Task: estimate the LC-ωPBE-D3(BJ)/SMD//B3LYP-D4 result for neutral aqueous hydrolysis of SiH(GeH3)2–OH (a cluster mimicking SiGe) at the Si–O bond (3 further explicit waters, in pure water, associative path) (remark: this method missed its lab check).
Answer: Gibbs energy barrier at 25 °C (largest rise from the reactants or any minimum reached first) 96.3 kJ/mol and log10 of the Eyring rate per bond in s⁻¹ (25 °C, in pure water) -4.1

Q: What does RPBE//rev-vdW-DF2 give for the reaction CH3CH2CHCH2* → CH3CHCHCH2* + H* on Rh(100) (remark: not checked against measurements)?
A: The reaction energy (each species adsorbed separately) is -0.36 eV.